HSE06 run on ZnCdAl4O8 (space group F-43m) (remark: doubtful: it includes the strain energy of another functional's geometry) finished: energy of mixing from CdAl2O4 and ZnAl2O4 in the Fd-3m structure = 16.66 meV/atom